First-principles data

bare, unpassivated (0001) surface of the α polymorph of Al₂O₃, surface O atom (bonded to 3 Al, and to Hf of the adsorbate; level with the adsorbate-free surface's top heavy atom; one of 3 alike) beside reacted HfI4 (split into HfI3 (on Al and O) and I (on Al)), at a coverage of 0.73/nm² by r2SCAN ΔSCF on r2SCAN+rVV10 geometries (remark: its lab check passed, but had no case like this; other products may be lower) → EB(O 1s) (adsorbate-free surface E_vac = 0, calibrated to one experimental line) 536.73 eV, XPS chemical shift of O 1s from the substrate component 1.39 eV, initial-state component of the O 1s binding energy shift with respect to the substrate line 1.76 eV, final-state term of ΔEB(O 1s) relative to the substrate peak -0.37 eV
α-cristobalite SiO₂(101) with 4.9 Q³ silanols/nm², surface O atom (bonded to Si, and to Sn of the adsorbate; 0.4 Å below the adsorbate-free surface's top heavy atom) beside the adsorbed product of the step O-Sn(NMe2)3* → O-SnH(NMe2)2* + MeN=CH2 (earlier: Sn(NMe2)4 binds at O-H and loses NMe2 as HNMe2), at a coverage of 0.61/nm² by r2SCAN ΔSCF on r2SCAN+rVV10 geometries (remark: its lab check passed, but had no case like this; the product may have lower forms) → EB(O 1s) (adsorbate-free surface E_vac = 0, calibrated to one experimental line) 537.12 eV, XPS chemical shift of O 1s from the substrate component -0.85 eV, initial-state component of the O 1s binding energy shift with respect to the substrate line -0.29 eV, final-state term of ΔEB(O 1s) relative to the substrate peak -0.56 eV
clean monoclinic HfO₂(-111) slab, surface O atom (bonded to 3 Hf, and to Hf of the adsorbate; 0.5 Å below the adsorbate-free surface's top heavy atom; one of 2 alike) beside the adsorbed product of the step Hf(NEtMe)4 → Hf(NEtMe)3* + NEtMe*, at a coverage of 0.76/nm² by HSE06 ΔSCF on r2SCAN+rVV10 geometries (remark: its lab check passed, but had no case like this; the product may have lower forms) → EB(O 1s) (adsorbate-free surface E_vac = 0, calibrated to one experimental line) 535.50 eV, XPS chemical shift of O 1s from the substrate component 0.02 eV